Within r²SCAN, orthorhombic Ba₅Ga₆O₁₄(221) (Cmc2₁) is found to have a γ_surf of 0.87 J/m^2.
An aluminum-for-zinc substitution (Al_Zn) in tetragonal Zn₂SnSiAs₄ (I4̄) was studied in a hydrogen-like model (on r2SCAN's band mass) (remark: a hydrogen-like estimate), where its donor level below the CBM (HSE06) equals 0.01 eV and its HSE06-calculated depth ΔE of the deepest defect level from the closer of Ec and Ev equals 0.01 eV.
Within r2SCAN+rVV10, orthorhombic CsI₇(131) (Cmcm) is found to have a γ_surf of 0.08 J/m^2.
NbP (P-6m2) was studied in r²SCAN, where its mass per unit volume equals 6.42 g/cm³, its formation energy with respect to competing phases equals 11 meV/atom, its E_coh equals 6.01 eV/atom and its density of states at the Fermi level equals 0.19 per eV per atom. In the lab, NbP (tetragonal, I41md) shows a density of 6.5 g/cm³ (298 K).
Within r²SCAN, orthorhombic BiMg₂VO₆ (Cmcm) is found to have an average volume per atom of 13.2 Å^3/atom.
Within r²SCAN, a neutral Mg vacancy in MgIrSn (F-43m) is found to have a change in net spin moment caused by a single vacancy of 0.00 μ_B.
tetragonal Ba₂MgF₆ (I4/mmm) was studied in r²SCAN, where its average volume per atom equals 14.8 Å^3/atom.
Within the study of adsorption in HSE06+D4 (starting from r2SCAN's structures), tetragonal Nb₅Te₄(110) (I4/m) is found to have a ΔE_H* (HSE06+D4) of 0.16 eV.
Rb2HgO2 (I4/mmm) was studied in HSE06, where its calculated minimum vertical gap between the valence and conduction bands equals 3.70 eV.
orthorhombic strontium metavanadate (Pnma) (gap: HSE06) was studied in the Bethe-Salpeter equation (on r2SCAN's bands, from HSE06's gap), where its excitation energy of the lowest bright exciton (using the HSE06 band gap) equals 3.36 eV.
Within r²SCAN, interstitial H in Ti3SiN (Cmcm) is found to have a binding energy of an extra hydrogen atom to the host lattice of 0.52 eV, a ΔV on adding one H atom of 1.4 Å^3 and a change in total magnetic moment of the cell on adding one H atom of 0.00 μ_B.
Within HSE06+D3, ZrW7S16 (R3m) is found to have a magnetic moment of 0.01 Bohr magnetons per atom.
Within r²SCAN, orthorhombic strontium tetraborate(111) (Pmn2₁) is found to have a γ_surf of 1.18 J/m^2.
Within r2SCAN+rVV10, hexagonal In₂Ta₂NbS₆ (P6̄2m) is found to have a magnetic moment of 0.00 Bohr magnetons per atom.
Within r2SCAN+U, monoclinic Ba₂Cr₂Ti₄O₁₃ (C2/m) is found to have an average volume per atom of 12.6 Å^3/atom.
Within r2SCAN+rVV10, a neutral oxygen monovacancy (V_O) in orthorhombic disodium tellurate (Pbcn) (O-rich regime) is found to have an E_f of 2.40 eV.